Relaxed structures from a DFT study of Ag on C's site in C (Fd-3m)

They can include metastable forms and reference structures, such as a clean host or a free molecule. Learned potentials proposed many of the starting structures, and made any amorphous part.

A periodic cell (AgC215, charge -2, net moment 1 μB), relaxed in HSE06:
216
Lattice="0 0 10.6793 0 -10.6793 0 10.6793 0 0" pbc="T T T"
C 4.212 -6.917 0.237
C 1.984 -4.689 0.237
C 0.442 -10.238 0.441
C 4.008 -10.241 0.441
C 7.577 -10.248 0.444
C 2.231 -8.463 0.439
C 5.832 -8.504 0.449
C 9.343 -8.459 0.441
C 0.438 -6.67 0.439
C 7.568 -6.679 0.442
C 9.339 -4.893 0.441
C 0.397 -3.069 0.449
C 7.566 -3.113 0.445
C 2.222 -1.333 0.442
C 5.789 -1.335 0.445
C 9.333 -1.324 0.444
C 5.786 -4.903 0.451
C 3.998 -3.115 0.451
C 6.702 -9.373 1.33
C 10.219 -9.361 1.334
C 3.117 -9.349 1.332
C 1.305 -7.596 1.349
C 4.943 -7.619 1.3
C 8.456 -7.568 1.333
Ag 3.15 -5.752 1.299
C 6.676 -5.788 1.336
C 10.231 -5.784 1.332
C 1.282 -3.958 1.3
C 8.453 -4.004 1.334
C 3.113 -2.225 1.336
C 6.695 -2.206 1.339
C 10.208 -2.199 1.33
C 1.333 -0.445 1.333
C 4.897 -0.448 1.334
C 8.457 -0.444 1.333
C 4.93 -3.971 1.373
C 2.225 -10.238 2.224
C 5.792 -10.24 2.224
C 9.339 -10.241 2.222
C 0.415 -8.486 2.219
C 4.01 -8.463 2.218
C 7.571 -8.461 2.224
C 5.791 -6.676 2.224
C 9.343 -6.676 2.224
C 0.438 -4.891 2.218
C 7.568 -4.894 2.227
C 2.225 -3.11 2.224
C 5.822 -3.079 2.224
C 9.34 -3.109 2.224
C 0.44 -1.33 2.224
C 4.007 -1.333 2.227
C 7.575 -1.326 2.224
C 2.051 -6.85 2.398
C 4.211 -4.69 2.465
C 1.331 -9.356 3.118
C 4.896 -9.347 3.112
C 8.456 -9.347 3.115
C 3.099 -7.596 3.144
C 6.678 -7.564 3.112
C 10.224 -7.57 3.118
C 1.305 -5.802 3.144
C 8.456 -5.785 3.115
C 6.691 -4 3.125
C 10.233 -4.005 3.112
C 1.337 -2.223 3.112
C 4.901 -2.21 3.125
C 8.457 -2.222 3.117
C 3.116 -0.445 3.115
C 6.679 -0.444 3.117
C 10.233 -0.445 3.115
C 4.943 -5.753 3.167
C 3.148 -3.958 3.167
C 0.443 -10.238 4.006
C 4.008 -10.238 4.007
C 7.566 -10.234 4.004
C 2.23 -8.486 4.034
C 5.786 -8.454 4.002
C 9.342 -8.458 4.006
C 0.415 -6.671 4.034
C 4.01 -6.67 4.011
C 7.571 -6.676 4.009
C 2.231 -4.891 4.011
C 9.343 -4.894 4.007
C 0.447 -3.115 4.002
C 7.572 -3.112 4.008
C 2.225 -1.33 4.009
C 5.789 -1.329 4.008
C 9.346 -1.335 4.004
C 5.832 -4.901 4.052
C 4 -3.069 4.052
C 3.115 -9.361 4.909
C 6.676 -9.345 4.892
C 10.234 -9.346 4.894
C 1.331 -7.57 4.904
C 4.896 -7.564 4.895
C 8.456 -7.567 4.895
C 3.117 -5.784 4.897
C 6.702 -5.782 4.92
C 10.219 -5.786 4.909
C 1.337 -4.005 4.895
C 4.904 -3.997 4.913
C 8.458 -4.003 4.897
C 3.119 -2.199 4.92
C 6.677 -2.224 4.897
C 10.236 -2.225 4.892
C 1.334 -0.445 4.895
C 4.898 -0.443 4.897
C 8.456 -0.445 4.894
C 2.226 -10.241 5.789
C 5.787 -10.235 5.782
C 9.345 -10.235 5.783
C 0.443 -8.458 5.786
C 4.008 -8.459 5.786
C 7.566 -8.456 5.782
C 2.225 -6.676 5.786
C 5.792 -6.676 5.788
C 9.339 -6.675 5.789
C 0.442 -4.894 5.786
C 4.008 -4.893 5.789
C 7.577 -4.897 5.795
C 2.225 -3.109 5.788
C 5.789 -3.112 5.793
C 9.346 -3.114 5.782
C 0.445 -1.335 5.782
C 4.005 -1.324 5.795
C 7.566 -1.335 5.785
C 1.334 -9.347 6.672
C 4.898 -9.35 6.67
C 8.456 -9.346 6.672
C 3.116 -7.568 6.672
C 6.679 -7.569 6.671
C 10.233 -7.567 6.672
C 1.333 -5.785 6.672
C 4.897 -5.786 6.675
C 8.457 -5.785 6.671
C 3.115 -4.004 6.675
C 6.678 -4.004 6.678
C 10.231 -4.003 6.67
C 1.332 -2.222 6.671
C 4.897 -2.223 6.678
C 8.454 -2.225 6.674
C 3.116 -0.444 6.671
C 6.676 -0.447 6.674
C 10.234 -0.445 6.672
C 0.445 -10.234 7.562
C 4.005 -10.248 7.551
C 7.566 -10.237 7.562
C 2.225 -8.461 7.558
C 5.79 -8.461 7.556
C 9.347 -8.456 7.562
C 0.44 -6.676 7.558
C 4.007 -6.679 7.56
C 7.575 -6.676 7.553
C 2.222 -4.894 7.56
C 5.789 -4.897 7.562
C 9.333 -4.897 7.551
C 0.44 -3.112 7.556
C 4.004 -3.112 7.563
C 7.563 -3.115 7.565
C 2.225 -1.326 7.553
C 5.786 -1.338 7.565
C 9.344 -1.335 7.562
C 3.119 -9.373 8.426
C 4.901 -7.577 8.437
C 8.457 -7.569 8.449
C 6.696 -5.791 8.432
C 10.208 -5.782 8.426
C 1.324 -4 8.437
C 3.11 -2.205 8.433
C 1.332 -0.444 8.449
C 6.677 -9.349 8.451
C 10.236 -9.345 8.452
C 1.337 -7.564 8.45
C 3.113 -5.788 8.452
C 4.891 -4.01 8.456
C 8.45 -4.004 8.45
C 6.673 -2.228 8.456
C 10.231 -2.224 8.451
C 4.897 -0.451 8.45
C 8.454 -0.447 8.452
C 2.225 -10.24 9.336
C 5.789 -10.245 9.339
C 9.346 -10.235 9.341
C 0.447 -8.454 9.343
C 4 -8.504 9.296
C 7.572 -8.461 9.339
C 2.225 -6.676 9.337
C 5.823 -6.676 9.306
C 9.34 -6.676 9.336
C 0.397 -4.901 9.296
C 3.998 -4.903 9.342
C 7.566 -4.897 9.34
C 2.225 -3.079 9.306
C 5.781 -3.12 9.348
C 9.335 -3.112 9.339
C 0.44 -1.329 9.339
C 4.004 -1.335 9.34
C 7.563 -1.338 9.343
C 4.904 -9.365 10.224
C 1.337 -9.347 10.232
C 8.458 -9.35 10.23
C 3.149 -7.619 10.185
C 6.691 -7.577 10.227
C 10.233 -7.564 10.232
C 1.282 -5.753 10.185
C 4.931 -5.825 10.197
C 8.453 -5.786 10.231
C 3.076 -3.97 10.197
C 6.672 -4.01 10.238
C 10.215 -3.997 10.224
C 1.324 -2.21 10.227
C 4.891 -2.229 10.238
C 8.45 -2.223 10.231
C 6.678 -0.451 10.231
C 3.115 -0.448 10.231
C 10.231 -0.443 10.23
